Calculated properties

PBE gives a neutral S vacancy (next to 4 Mo) in Mo6SbS8 [R-3] (30-atom cell, from the pure elements) (remark: doubtful: it includes the strain energy of another functional's geometry) a formation energy of 1.36 eV.

r2SCAN+D3(BJ) gives a neutral selenium monovacancy (V_Se) (6-fold site) in laitakarite (Bi4Se3) [R-3m] (28-atom cell, Se-rich) (remark: doubtful: it includes the strain energy of another functional's geometry) a formation energy of 2.37 eV.

When Sn (I41/amd) is measured, the vacancy formation energy is 0.5 eV (average of experimental values). GFN1-xTB (tight binding) gives the neutral vacancy (V_Sn) in α-tin [Fd-3m] (32-atom cell, from the pure elements) a formation energy of 1.36 eV.

SCAN predicts that a neutral Ga vacancy in Li3Ga2 [R-3m] (35-atom cell, Ga-rich) (remark: doubtful: it includes the strain energy of another functional's geometry) has a formation energy of 1.47 eV.